## hexagonal HCdOCl (112̄0) (space group #186), 3.7 Å thick film
r²SCAN+rVV10 results
electron affinity: 3.84 eV

## trigonal SnSi₂Ge₃ (112̄0) (space group #156), hydrogen-terminated film, 4.0 Å thick
GGA-PBEsol results
electron affinity: 3.00 eV

## orthorhombic ordered AlSe₀.₅S₀.₅ (100) (space group #31), 9.4 Å thick film
HSE06@PBE results
electron affinity: 3.88 eV

## tetragonal Bi₂O₂Se (101) (space group #139), 3.7 Å thick film
GGA-PBE results
electron affinity: 3.31 eV

## Sc₂PCl₂I, Br_I in a sheet, 1 out of 4
GGA-PBEsol results
electron affinity: 3.74 eV

## rutile-type ZnF₂ (001), 7.9 Å thick film
HSE06@PBE results
electron affinity: 3.81 eV

## hexagonal Si₃As₃N (0001) (space group #176), 7.7 Å thick film
PBEsol+D3(BJ) results
electron affinity: 4.11 eV

## Sc2Ge2S5 (space group P-3m1), sheet, 1 layer
LDA results
electron affinity: 5.30 eV

## orthorhombic ordered W₀.₅Mo₀.₅Se₂ (space group #59), 2D form, 3-layer-thick film
GGA-PBEsol results
electron affinity: 3.97 eV

## InTaP2Br2, sheet
GGA-PBEsol results
electron affinity: 5.43 eV

## trigonal ordered HgS₀.₅Se₀.₅ (112̄0) (space group #156), 4.2 Å thick film
GGA-PBEsol results
electron affinity: 4.10 eV

## cubic RbF (001) (space group #225), 8.2 Å thick film
GGA-PBE results
electron affinity: 0.76 eV

## HfO2, (100) film, about 9 Å thick, with Ti for the outermost Hf
HSE06 results
electron affinity: 3.59 eV

## monoclinic W₂MoS₃Se₃ (space group #8), 2D form, number of layers: 1
HSE06@PBE results
remark: doubtful
electron affinity: 3.16 eV

## monoclinic Sc₂BiSbSe₄Te₂ (space group #8), 2D form, number of layers: 1
HSE06 results
remark: doubtful
electron affinity: 2.99 eV

## 1T-HfSe2 (space group P-3m1), sheet, 4 layers
r²SCAN+rVV10 results
electron affinity: 5.12 eV